DFT results

MnRuNiAl (F-43m, cubic), +1.5% uniaxial strain along [001] / r2SCAN+rVV10 / net magnetic moment μ 1.02 μB/atom
VGaF₆ (R-3, rhombohedral), +2.25% biaxial strain in the (0001) plane, other dimensions held / HSE12s / net magnetic moment μ 0.25 μB/atom
Fe₂Co (C2/m, monoclinic) / HSE06 / net magnetic moment μ 2.62 μB/atom
Na₂MnSnS₄ (I-4, tetragonal), +1% biaxial strain in the (001) plane / PBEsol (remark: doubtful: it relaxed to a cell whose proportions differ from the given one's by over 8%) / net magnetic moment μ 0.00 μB/atom
NbAlCo4 (F-43m) / PBEsol / net magnetic moment μ 0.07 μB/atom
CoCu₇ (Fm-3m, cubic) / AM05 (remark: not the ground state) / net magnetic moment μ 0.12 μB/atom
CoAu₂CuSn₂ (Immm, orthorhombic), +1.5% uniaxial strain along [100] / PBEsol (remark: not the ground state) / net magnetic moment μ 0.15 μB/atom
TbRu₂B₂ (I4/mmm, tetragonal) / PBEsol / net magnetic moment μ 1.23 μB/atom